Calculated properties

## amorphous SiO2 with 4.1 OH per nm², reaction O-H* + O-Co(iPr-amd)* → (O)2Co* + HiPr-amd (later ligand exchange; following O-H* + Co(iPr-amd)2 → O-Co(iPr-amd)* + HiPr-amd; the grafted Co is bonded to one O of the surface; iPr-amd = N,N'-diisopropylacetamidinato), 1.45 nm² cell
rev-vdW-DF2//r2SCAN+rVV10 results
remark: not checked against measurements; may be largely strain; one patch of a glass that a learned potential made; the reference surface isn't in its lowest form
desorption energy of the volatile product: 2.07 eV